First-principles data

amorphous InGaZnO4 (cooled at 3 K/ps), O atom (bonded to 1 Ga and 3 Zn; 2.94 Å from the defect) at interstitial H (charge -1; as H on metal; nearest metals Zn at 1.8 Å, Zn at 2.0 Å, Ga at 2.0 Å, Ga at 2.8 Å and Zn at 3.1 Å)
functional: r2SCAN
remark: such values missed their lab check; a learned potential made the glass; usually not the lowest form at this charge
quadrupole coupling C_Q of ¹⁷O: -3.12 MHz
field-gradient asymmetry η: 0.17